Computed values

At the DFT-r2SCAN level, glassy Co₅₅Zr₁₅Hf₅B₂₅ (at.%) (remark: a learned potential made the glass) shows a ρ of 8.308 g cm⁻³, an average atomic coordination of 11.5, a mean nearest-neighbour bond distance of 2.511 angstrom and a formation energy of -0.193 eV per atom.

At the DFT-r2SCAN level, ZnO–In₂O₃–SnO₂ glass (82 mol% ZnO, 9.3 mol% In₂O₃, 8.7 mol% SnO₂) (remark: a learned potential made the glass) shows a static dielectric constant of 14.3.

At the DFT-r2SCAN level, (Al₂O₃)₀.₃₀₈(SiO₂)₀.₄₆₂(Y₂O₃)₀.₂₃₁ glass (remark: a learned potential made the glass) shows a static dielectric constant of 9.35.

According to r2SCAN+rVV10, Ge₁₅As₁₇Sb₅Te₆₃ glass (at.%) (remark: a learned potential made the glass) has a ρ of 5.420 g cm⁻³, a modulus of elasticity in tension of 21.7 GPa, an average atomic coordination of 2.60, a mean nearest-neighbour bond distance of 2.680 angstrom and a formation energy of 0.0671 eV per atom.

At the r2SCAN with HSE06's shift level, Si₄₀Te₈Se₅₂ glass (at.%) (remark: a learned potential made the glass) shows a refractive index at 1550 nm of 2.322.

According to DFT-r2SCAN, Ga₁₇Ge₁₀Te₄₃S₃₀ glass (at.%) (remark: a learned potential made the glass) has a static dielectric constant of 17.3.

According to r2SCAN+rVV10, amorphous Y53Ta27Hf14Sr6 oxide (remark: a learned potential made the glass) has a ρ of 6.727 g cm⁻³, a modulus of elasticity in tension of 105 GPa, a mean cation coordination number of 6.36, a mean nearest-neighbour bond distance of 2.210 angstrom and a formation energy of -3.60 eV per atom.

According to DFT-r2SCAN, Ga₃₀Ge₁₀Te₄₄Se₁₆ glass (at.%) (remark: a learned potential made the glass) has a static dielectric constant of 17.3.

At the DFT-r2SCAN level, (TiO₂)₀.₇₁₈(Ta₂O₅)₀.₂₈₂ glass (remark: a learned potential made the glass) shows a static dielectric constant of 25.1.

At the DFT-r2SCAN level, (TiO₂)₀.₆₃₃(La₂O₃)₀.₂₆₆(HfO₂)₀.₁₀₁ glass (remark: a learned potential made the glass) shows a static dielectric constant of 26.2.

According to r2SCAN with HSE06's shift, (Al₂O₃)₀.₅₀₄(TiO₂)₀.₃₉₁(SiO₂)₀.₁₀₅ glass (remark: a learned potential made the glass) has a computed Tauc-plot optical bandgap of 4.43 eV and a refractive index at 633 nm of 1.864.

According to r2SCAN+rVV10, (Ta₂O₅)₀.₃₇₉(SiO₂)₀.₄(HfO₂)₀.₁₃₈(ZrO₂)₀.₀₈₃ glass (remark: a learned potential made the glass) has a ρ of 5.994 g cm⁻³, a modulus of elasticity in tension of 82.8 GPa, a mean cation coordination number of 5.12, a mean nearest-neighbour bond distance of 1.893 angstrom and a formation energy of -3.08 eV per atom.

According to r2SCAN with HSE06's shift, Hf₀.₅₇Al₀.₂₆Ba₀.₁₇O₁.₄₈N₀.₁₅ glass (remark: a learned potential made the glass) has a computed Tauc-plot optical bandgap of 4.38 eV and a refractive index at 633 nm of 1.954.

At the r2SCAN+rVV10 level, Al₂O₃–Y₂O₃ glass (75 mol% Al₂O₃, 25 mol% Y₂O₃) (remark: a learned potential made the glass) shows a ρ of 3.825 g cm⁻³, a modulus of elasticity in tension of 136 GPa, a mean cation coordination number of 5.04, a mean nearest-neighbour bond distance of 1.971 angstrom and a formation energy of -3.40 eV per atom.

According to r2SCAN with HSE06's shift, In₁₄Ge₅₀Te₃₆ glass (at.%) (remark: a learned potential made the glass) has a refractive index at 1550 nm of 4.702.

At the r2SCAN with HSE06's shift level, (ZrO₂)₀.₄₄₄(HfO₂)₀.₃₂₁(Nb₂O₅)₀.₁₄₂(Al₂O₃)₀.₀₉₃ glass (remark: a learned potential made the glass) shows a computed Tauc-plot optical bandgap of 4.51 eV and a refractive index at 633 nm of 2.123.